Simulation summary

Calculations on La3Fe2O10 in C2/m with r²SCAN+U yield a logarithmic volume derivative of the magnetic moment of 0.28 and a bulk modulus of 122 GPa.
With r2SCAN, we obtain for tetragonal ZnYCa2 in P4mm, #99 a logarithmic volume derivative of the magnetic moment of 0.74 and a bulk modulus of 29.5 GPa.
With r2SCAN, we obtain for MnNiRuAl in F-43m a logarithmic volume derivative of the magnetic moment of 0.50 and a bulk modulus of 190 GPa.
Calculations on RuZnSn in I4/mmm with r2SCAN yield a logarithmic volume derivative of the magnetic moment of 22.3 and a bulk modulus of 138 GPa.